Ta-Pd-Pt compound Ta<sub>2</sub>Pd<sub>3</sub>Pt<sub>2</sub> (#12) by r2SCAN meta-GGA => permittivity at 633 nm (ε1) 13, permittivity at 633 nm (ε2) 25